In8S2Se3Te3 (space group Pm, monoclinic), neutral antisite sulfur on the indium sublattice (site 8 of 8), 32-atom supercell, elemental reference states; rVV10; formation energy 1.5 eV
InLa5Te4 (space group I4/m, tetragonal), neutral lanthanum-site vacancy (next to 1 In and 5 Te), 30-atom supercell, elemental reference states; r2SCAN+D4; formation energy 2.6 eV
Ba3CaMg2 (space group P4/mmm, tetragonal), neutral magnesium-site vacancy, 24-atom supercell, elemental reference states; r2SCAN+SOC (remark: doubtful: it includes the strain energy of another functional's geometry); formation energy 0.6 eV
Hg4SeTe3 (space group Pmn2_1, orthorhombic), neutral hydrogen in an interstitial position, 32-atom supercell, elemental reference states; PBEsol (remark: doubtful); formation energy 0.8 eV